Computed values

| crystal | symmetry | case | theory | remark | result |
|---|---|---|---|---|---|
| unmodified GaN (10-10) surface | - | ordered monolayer of the phosphonic acid C18H39O3P (R-PO(OH)2 → RPO3H* + H*, R = octadecyl, H* on a surface anion), 4.06 molecules per nm², 2 per cell | optB88-vdW on rev-vdW-DF2 geometries | this kind of calculation missed its lab check; such changes were mostly too negative; protons moved, so the layer isn't quite the equation's product | change in work function on coating (the step in the vacuum level, with no band bending) 0.28 eV |
| otherwise H-terminated (110) face of diamond | - | reaction PH2* → PH* + H* (decomposition of an adsorbed fragment; the group's H moves to a surface C atom that is bonded to its site) at two bonded surface atoms (C-PH2 and bare C), 1.07 nm² cell | HSE06-D3(BJ)//r²SCAN+rVV10 with a CCSD(T) cluster correction | r2SCAN+rVV10 missed its lab check on barriers | activation barrier 0.80 eV; reverse barrier 1.63 eV |
| monoclinic HfO2 | P21/c | S on O's site next to Ta on Hf's site, charge 0, spin 1/2, on the O site with 3 Hf at a mean 2.08 Å, about C1 symmetry, nucleus: Hf with 7 O at 2.04 to 2.24 Å, 3.35 Å from the atom with the most spin | r²SCAN on HSE06 geometries | hardly checked against measurements for such a metal; the isotropic part lacks core polarization | isotropic ¹⁷⁷Hf hyperfine coupling a 17.2 MHz; axial ¹⁷⁷Hf hyperfine coupling b (A∥ = a + 2b) -0.43 MHz |
| reaction Al(C2H5)2(Cp)* → Al(C2H5)2* + (Cp)* on Al-terminated RuAl(100) | - | - | optB88-vdW//rev-vdW-DF2 | the same calculation in rev-vdW-DF2 missed its lab check; an adsorbate's ring lies on the surface, and has nearly left its metal | activation barrier from the adsorbed reactant 0.45 eV |